Computed values

HgTe3 [No. 5] was studied in hybrid DFT (HSE06), where its computed min. direct gap equals 0.99 eV. Within hybrid DFT (HSE06), MgZn7Pd4O12 [P-4m2] is found to have a computed min. direct gap of 1.86 eV. CsMnRbTe4Zn2 [No. 46] was studied in r2SCAN+rVV10, where its computed min. direct gap equals 1.99 eV. Within hybrid DFT (HSE06), BeP2 [No. 141] is found to have a computed min. direct gap of 0.41 eV, a mass density of 2.53 g cm⁻³ and a formation energy with respect to competing phases of 63 meV atom⁻¹. As measured, BeP2 (phase not stated) has a density of 2.49 g/cm³. ordered Mg0.8Cd0.2S [No. 156] was studied in hybrid DFT (HSE06), where its computed min. direct gap equals 3.22 eV. GeLiN [No. 160] was studied in HSE06+D3, where its computed min. direct gap equals 2.66 eV and its mass density equals 4.33 g cm⁻³. AgCoNiO4 [No. 57] was studied in hybrid DFT (HSE06), where its computed min. direct gap equals 1.95 eV. Within hybrid DFT (HSE06), SSiTe [No. 24] is found to have a computed min. direct gap of 1.81 eV and a computed band gap including spin-orbit coupling of 1.85 eV. wurtz-stannite Ag2CdGeS4 was studied in hybrid DFT (HSE06), where its computed min. direct gap equals 1.76 eV. Measurements on Ag2CdGeS4 (orthorhombic, Pna2_1, Pna21) find a band gap of 2.32 eV. Within hybrid DFT (HSE06), Zn(OH)2·H2O [No. 9] is found to have a computed min. direct gap of 5.42 eV. diamond (C) (no spin) was studied in DFT (r2SCAN), where its computed min. direct gap equals 5.89 eV. When C (diamond, Fd-3m) is measured, the smallest direct gap is 7.3 eV. Within r2SCAN+U, BiO12SmV2W2 [No. 7] (remark: 4f levels left out) is found to have a computed min. direct gap of 1.28 eV. AgLiO3Ti [No. 12] was studied in hybrid DFT (HSE06), where its computed min. direct gap equals 3.23 eV, its computed band gap including spin-orbit coupling equals 3.18 eV, its mass density equals 5.27 g cm⁻³ and its formation energy with respect to competing phases equals 4 meV atom⁻¹. Within hybrid DFT (HSE06), Ga2O5Pt [No. 12] is found to have a computed min. direct gap of 3.69 eV. BaCu2S4 [No. 136] was studied in hybrid DFT (HSE06), where its computed min. direct gap equals 1.09 eV and its computed band gap including spin-orbit coupling equals 0.64 eV. In4S3 [Pnma] was studied in hybrid DFT (HSE06), where its computed min. direct gap equals 1.92 eV. CuNbTe6W2 [No. 36] was studied in hybrid DFT (HSE06), where its computed min. direct gap equals 0.68 eV. AsIrSb [No. 14] was studied in hybrid DFT (HSE06), where its computed min. direct gap equals 1.40 eV. Al3CrMg2S8 [No. 166] was studied in hybrid DFT (HSE06), where its computed min. direct gap equals 3.09 eV. Within hybrid DFT (HSE06), CdZnI4 [I41cd] is found to have a computed min. direct gap of 3.64 eV. Within hybrid DFT (HSE06), monoclinic O3Y2 is found to have a computed min. direct gap of 5.82 eV. Measurements on O3Y2 (Ia-3) find a band gap of 5.6 eV (approximate value). Within hybrid DFT (HSE06), GeTe [P213] is found to have a computed min. direct gap of 0.53 eV. Ca2F2Te [No. 164] was studied in hybrid DFT (HSE06), where its computed min. direct gap equals 2.40 eV and its computed band gap including spin-orbit coupling equals 2.09 eV. Mg5CdS6 [C2/m] was studied in hybrid DFT (HSE06), where its computed min. direct gap equals 3.07 eV and its computed band gap including spin-orbit coupling equals 3.06 eV.